| Crystal | Symmetry | lab value | Functional | Shear modulus [GPa] | Young's modulus [GPa] |
|---|---|---|---|---|---|
| Sn₂Te₃ | #62 | - | r²SCAN | 8 | 20 |
| BeZnSi2P4 | I-42m | - | r²SCAN | 68 | 166 |
| Sc3Mg8 | R-3m | - | r2SCAN+rVV10 | 31 | 77 |
| Sr₃Au₄Sn₄ | #71 | - | r²SCAN | 22 | 57 |
| Sc₃GeS₂ | #71 | - | r2SCAN+rVV10 | 67 | 164 |
| rubidium hexafluoroarsenate (RbAsF₆) | #148 | - | r2SCAN+rVV10 | 11.9 | 30.6 |
| NbO(AsO₄) | #62 | - | r²SCAN | 41 | 110 |
| C49 TiSi2 | Cmcm | TiSi2 (C49, Cmcm): Young's modulus 142 GPa (film, wafer curvature); TiSi2 (Fddd): shear modulus 115 GPa | r²SCAN | 115 | 270 |
| hollandite-type KIr₄O₈ | #87 | - | r²SCAN | 38 | 105 |
| CuGeAsS | #160 | - | r2SCAN+rVV10 | 40 | 103 |
| LiNbB₄ | #191 | - | r²SCAN | 121 | 287 |
| Fe6BP | C2 | - | r²SCAN | 77 | 204 |
| alpha-strontium metasilicate | - | - | r²SCAN | 44 | 113 |
| CsTbTe₄ | #125 | - | r²SCAN | 17 | 42 |
| Ti₂V₂Ni | #139 | - | r²SCAN | 56 | 151 |
| Ni4H | Pm-3m | - | r²SCAN | 92 | 241 |
| Sc₁₁Mg₉Rh₄ | #65 | - | r²SCAN | 30 | 78 |
| Mn₃SiC | #63 | - | r²SCAN | 91 | 235 |
| Fe7C3 | P63mc | - | r²SCAN | 98 | 259 |
| TmCuMo2O8 | I-4 | - | r²SCAN | 14 | 39 |
| CrSbO4 | I41md | - | r2SCAN+U | 115 | 294 |
| Zr2Fe3Ge | P63/mmc | - | r²SCAN | 91 | 222 |
| Ho₄Zr₃O₁₂ | #2 | - | r2SCAN+rVV10 | 83 | 217 |
| Sc₄Mg₃Cu | #123 | - | r²SCAN | 30 | 77 |